DFT results

[scalar-relativistic r2SCAN] isolated Li⁰–As⁰ atom pair, lowest electronic state found, the interaction energy over the bare nuclei's repulsion (remark: not checked against measurements): Coulomb screening function at an internuclear distance of 0.8 Å = 0.0279, Coulomb screening function at an internuclear distance of 0.9 Å = 0.0201, Coulomb screening function at an internuclear distance of 1 Å = 0.0149, Coulomb screening function at an internuclear distance of 1.1 Å = 0.0113, Coulomb screening function at an internuclear distance of 1.2 Å = 0.00868, Coulomb screening function at an internuclear distance of 1.3 Å = 0.00670
[r2SCAN+rVV10] Rh/o-Hf0.5Zr0.5O2/Rh stack in short circuit ((001)-oriented Pca2_1 film, (110)-oriented metal), 8 cation planes thick, ordered alloy, fcc Rh strained to fit the film, abrupt single-domain model, polarization counted from cubic fluorite, polarized from bottom to top, with one O vacancy in the outermost layer at the bottom interface, one per 79 Å², neutral cell, planes counted from the interface that the polarization points away from (remark: not checked against measurements): defect-induced Δ(E_band − E_F) in cation plane 7 = -0.03 eV, defect-induced Δ(E_band − E_F) in cation plane 8 = -0.01 eV
[PBEsol ΔSCF on r2SCAN geometries] amorphous HfO2 between TiN(001) electrodes with 5.2 more O per nm², Hf atom (bonded to 6 O at 1.96 to 2.45 Å; 5.5 Å into the amorphous HfO2 from the electrode's outer plane) in a stack (remark: atoms' shifts narrowly missed their lab check; one small model of the interface; the stack has a lower, rebuilt form; the shift's zero is unsure by a few tenths of an eV; the frozen core made Hf's shifts 21% too large in test molecules): Hf 4f binding energy shift relative to the average in amorphous HfO2 at 3 to 5.5 Å from the metal = -0.07 eV, initial-state Hf 4f binding-energy shift, referenced to the average in the a-HfO2 at 3–5.5 Å from the metal = -0.17 eV, Hf 4f binding-energy shift due to final-state effects (reference: average line in amorphous HfO2, 3 to 5.5 Å from the metal) = 0.10 eV
[r²SCAN] the Si vacancy on Si-terminated CrB-type ZrSi(010), ideal cut, lowest-energy termination (remark: this method missed its lab check on pure metals' adatoms): energy barrier to migration parallel to [001] = 2.03 eV, sum of formation and migration energies for diffusion along [001], stoichiometric composition at 300 °C = 3.53 eV, migration barrier across [001] = 2.26 eV, diffusion activation energy Q = E_f + E_m across [001], stoichiometric crystal at 300 °C = 3.76 eV
[r²SCAN] In-doped wurtzite Ga0.75Sc0.25N with In on 8.33% of cation sites, stress-free, one quasi-random Ga32Sc12In4N48 cell, single domain (remark: not checked against measurements): elastic constant C11 = 287 GPa, elastic constant C12 = 134 GPa, elastic constant C13 = 115 GPa, elastic constant C33 = 259 GPa, elastic constant C44 = 77 GPa
[transition-state theory on rev-vdW-DF2//r2SCAN+rVV10] bare Ru(0001) surface, reaction C5H14NSi* + NH3 → SiMe3(NMe2) + NH2* at a full inhibitor layer of (dimethylamino)trimethylsilane (bound by SiMe3(NMe2) → SiC5H14N* + ½ H2; 1.9 per nm²), 1.57 nm² cell, gas at 10 Pa (remark: r2SCAN+rVV10 missed its lab check on layers' densities and losses): k_B T² d ln k/dT for the reaction from the adsorbed state at 250 °C = 1.33 eV, log10(k/s⁻¹) from the adsorbed state at 250 °C = 0.6, log10 k_r (reverse reaction, k_r in s⁻¹) at 250 °C = 2.2, Arrhenius-form activation energy for release of the gaseous product from the surface at 250 °C = 0.71 eV, log10 of the desorption rate constant of the gaseous product in s⁻¹ at 250 °C = 12.2, log10 of the reactive sticking coefficient at 250 °C = -10.5
[HSE06 ΔSCF on r2SCAN+rVV10 geometries] hydroxylated (-111) face of monoclinic-phase HfO2 bearing 2.3 terminal and 2.3 bridging OH groups per square nanometer, surface Hf atom (bonded to 7 O; 1.6 Å below the adsorbate-free surface's top heavy atom) beside intact adsorbed CO, coverage 0.76 per nm² (remark: its lab check passed, but had no case like this; its calibration, in a metal, may not carry over; less sure for a transition metal in a compound): Hf 4f7/2 core-level binding energy (CLBE, from the surface's pre-adsorption vacuum level, aligned to one measured peak) = 21.65 eV
[HSE] HfZrO4 (Pc), Al on Zr's site next to interstitial H, an ordered alloy, in its lowest form at each charge (remark: not checked against measurements): ΔE_f (q = 0) at a hydrostatic volume change ΔV/V_0 = -1.5% = -25 meV, ΔE_f (q = 0) at a hydrostatic volume change ΔV/V_0 = +1.5% = 10 meV, formation enthalpy change of the defect in charge state 0 with -2% equibiaxial strain in the (001) plane = -128 meV, formation enthalpy change of the defect in charge state 0 with +2% equibiaxial strain in the (001) plane = -3 meV, change in defect formation energy at -1% strain under uniaxial stress along [100], charge state 0 = 51 meV, change in defect formation energy at +1% strain under uniaxial stress along [100], charge state 0 = -65 meV
[LC-ωPBE-D3(BJ)/SMD//B3LYP-D4 with no outer waters] formation of [Sn(HPO4)(OH)4(H2O)]²⁻ from [Sn(OH)6]²⁻ and H3PO4 in aqueous solution with release of H2O, ligand, in any protonation state: phosphate (remark: not checked against measurements, and ωB97M-V/SMD's mean absolute error on binding constants is 8.1 log units): logarithmic equilibrium constant log K at 25 °C = 18.6
[r2SCAN on r2SCAN+rVV10 geometries] (010) slab in vacuum with 7 cation layers cleaved from bulk θ-Al2O3 (space group C2/m), indexed on a 11.8 × 2.9 × 5.6 Å cell, bare (remark: not checked against measurements): energy of the crystal that it was cut from relative to the bulk α (corundum, R-3c) phase = 54.6 meV per cation
[r²SCAN] a-In-Zn-O (cation ratio In:Zn = 1:1), 90 O atoms, defect-free, quenched sample 2 (remark: not checked against measurements; a learned potential made the glass): σ of the initial-state O 1s CLS over atoms = 0.25 eV, most negative O 1s core-level binding-energy shift from the average (initial-state approximation) = -0.52 eV, highest O 1s binding energy shift from the atoms' average in the initial-state approximation = 0.64 eV
[r2SCAN+rVV10] Mo(NtBu)2(NMe2)2 adsorbed on amorphous SiO2 with 4.1 Si-CH3 per nm², coverage 0.34 per nm², intact (remark: not checked against measurements; one small patch, and a learned potential made the glass): energy of adsorption, negative when adsorption is favorable = -0.84 eV